DFT results

We ran PBEsol on BiCaSrI (R3m, No. 160) and found that its electron effective mass is 0.36 m_0.
We ran optB88-vdW on K2HfCl4Br2 (I4/m) (remark: doubtful) and found that its electron effective mass is 1.90 m_0.